{"compound": "RbNi(CO3)2", "space_group": "C2/c", "method": "r2SCAN+U", "mean atoms-in-molecules (AIM) basin volume for Rb [Å3]": 24.3, "mean atoms-in-molecules (AIM) basin volume for Ni [Å3]": 8.7, "mean atoms-in-molecules (AIM) basin volume for C [Å3]": 3.0, "mean atoms-in-molecules (AIM) basin volume for O [Å3]": 14.5}